Calculations on Si(OH)3–CH3 + HF2⁻(aq) (Si–C cleavage, low-k SiCOH cluster model) (1 extra explicit H2O, 1 M etchant, associative mechanism) with r²SCAN-D4/SMD//B3LYP-D4 (remark: this method missed its lab check; with so few waters the separated reactants lie too high, so the etchant seems too reactive) yield a reactant-complex free energy at 25 °C, referenced to the free reactants of -0.2 kJ mol⁻¹, a Gibbs free energy of the first transition state (Si-F bond formation) relative to the separated reactants at 25 °C of 56.0 kJ mol⁻¹, a free energy of the adduct intermediate relative to the isolated reactants at 25 °C of 38.4 kJ mol⁻¹, a Gibbs energy of the Si–C cleavage/H-transfer transition state (TS2) at 25 °C measured from the reactants at infinite separation of 135.0 kJ mol⁻¹ and a Gibbs free energy change from the separated reactants to the product complex at 25 °C of -92.4 kJ mol⁻¹. Calculations on an ordered monolayer of the phosphonic acid C11H25O3P (R-PO(OH)2 → RPO3H* + H*, R = undecyl, H* on a surface anion) on adsorbate-free GaN(10-10) with BEEF-vdW on rev-vdW-DF2 geometries (remark: this kind of calculation missed its lab check; at one density or more, protons moved, so the layer isn't quite the equation's product) yield an energetically most favorable coverage on a per-molecule basis (out of 2.43, 3.04 and 4.06) of 3.04 molecules/nm².